r2SCAN+rVV10 run on RuAl(110) with 1.0 Br per nm² on its terrace, etch step *Al + *Br → AlBr(g) (the Al is an adatom, and takes Br from the terrace), 1.00 nm² cell (remark: r2SCAN+rVV10's magnetism here may be an artefact) finished: ZPVE correction to the reaction barrier = -0.01 eV, ZPE correction to ΔEr to the separated products = -0.05 eV
r2SCAN+rVV10 run on gaseous 1,1-dimethylhydrazine (Me2NNH2), N atom (bonded to 2 H and N), isolated molecule finished: distance from N to its nearest bonded H neighbour = 1.01 Å, longest N–H bond = 1.03 Å, d_N-N = 1.43 Å
harmonic transition-state theory on r2SCAN+rVV10//rev-vdW-DF2 run on Co(PF2)(PF3)* fragmentation step giving Co(PF3)* + PF2* on a CoAl(110) slab with an Al/Co mixed termination (remark: the same calculation in rev-vdW-DF2 missed its lab check on barriers; the energy of spin polarization is rev-vdW-DF2's; may be too high, as its change with spin is borrowed; an earlier saddle may be higher; the slab's lower magnetic state isn't used) finished: log10(kf/s⁻¹) at 200 °C = 4.6, log10(kf/s⁻¹) at 300 °C = 6.0, log10(kf/s⁻¹) at 400 °C = 7.0, log10 of the reverse rate coefficient in s⁻¹ per surface site at 300 °C, for unit coverages of the reacting species = 5.2
r²SCAN run on P21/c ZrO2 with 6.25% of the cations replaced by Mn, charge-balanced by O vacancies at 3.12% site concentration, stress-free, one quasi-random Zr30Mn2O62 cell (remark: not checked against measurements) finished: ε∞ (mean) = 4.80